| Compound | Method | Remark | Result |
|---|---|---|---|
| amorphous As10Te90 | r²SCAN with HSE06's shift | a learned potential made the glass | n at 1550 nm 4.922 |
| amorphous CaTiLa alloy (atomic ratio Ca:Ti:La = 64:26:10) | r2SCAN meta-GGA | a learned potential made the glass; the alloy has partly unmixed; this method failed its lab check | thermal conductivity at 300 K 5.27 W/m-K; κ_e at 300 K 4.93 W/m-K; lattice thermal conductivity at 300 K 0.35 W/m-K |